Computed values

Formula & Space group & Functional & Remark & Result \\
\hline
ordered K3AuSe0.5S1.5 & #146 & PET-OMAD-S (machine-learned potential) & - & shear modulus (VRH average) 9.02 GPa; VRH Young's modulus 23.55 GPa; maximum zone-centre phonon frequency ω_max of the modelled cell 344.3 cm^-1; formation energy referenced to the R-3c phases of K3AuSe2 and K3AuS2 1.239 meV atom⁻¹; Hill-averaged Poisson ratio 0.305; polycrystalline longitudinal elastic wave velocity v_l 3.025 km/s \\
Ba2V2Se2OF2 & I4/mmm & MACE-MPA-0 (machine-learned potential) & not the ground state & shear modulus (VRH average) 45.37 GPa; VRH Young's modulus 115.1 GPa; elastic tensor component C11 130.9 GPa; elastic tensor component C12 56.37 GPa; elastic tensor component C13 57.25 GPa; elastic tensor component C33 142.5 GPa \\
Ca2FN & #166 & r²SCAN & - & shear modulus (VRH average) 48.64 GPa; VRH Young's modulus 120.0 GPa; elastic tensor component C11 168.4 GPa; elastic tensor component C12 42.90 GPa; elastic tensor component C13 37.18 GPa \\
Ca2AlGeP & P21/m & GGA-PBEsol & - & shear modulus (VRH average) 26.59 GPa; VRH Young's modulus 68.29 GPa; Hill-averaged Poisson ratio 0.284; polycrystalline longitudinal elastic wave velocity v_l 5.408 km/s; polycrystalline transverse sound velocity 2.970 km/s; Debye temperature (elastic) 345.5 K \\